Calculations on Na2AgAsO4 (space group Pmn21) with r2SCAN meta-GGA yield an average volume per atom of 14.8 Å3/atom.
With r2SCAN shifted to the HSE06 gap + spin-orbit coupling, we obtain for YbClF (space group P4/nmm) a n_∞ of 1.91, a high-frequency dielectric constant of 3.63, an index of refraction at 589 nm of 1.98, a birefringence Δn at long wavelengths of 0.095, a refractive-index anisotropy at 589 nm of 0.131 and an Abbe value of 12.
Calculations on La8P3NSe4 (space group R-3m) with r2SCAN+rVV10 yield a density of electronic states at ε_F of 0.36 per eV per atom.
With r2SCAN+rVV10, we obtain for ZrSnS4 (space group C2/m) a hole effective mass at 11° from the a* axis of 0.35 m0, a hole effective mass along [010] of 2.5 m0 and a m* of holes at 11° from the c-axis of 4.6 m0.
Calculations on Cu12Al3Ge (space group P4/mmm) with r2SCAN meta-GGA yield a resistivity × MFP, worst axis of 9.57 ×10⁻¹⁶ Ω m².
Calculations on SrLaCuRuO6 (space group Pc) with r2SCAN meta-GGA yield an electron effective mass m* of 1.40 m0.
With r2SCAN meta-GGA, we obtain for Fe3PdPt2 (space group Imma) an abs(m_spin) on Fe (SOC) of 3.27 μB, an abs(m_spin) on Pd (SOC) of 0.36 μB, an abs(m_spin) on Pt (SOC) of 0.41 μB and a total spin moment M_spin with spin–orbit coupling (SOC) of 10.59 μB per formula unit.
With r2SCAN meta-GGA, we obtain for BaAuIn2Ge (space group I4mm) a minimum Au–Ge interatomic distance of 2.58 Å, a minimum Au–In interatomic distance of 2.81 Å and a minimum Ba–Ge interatomic distance of 3.52 Å.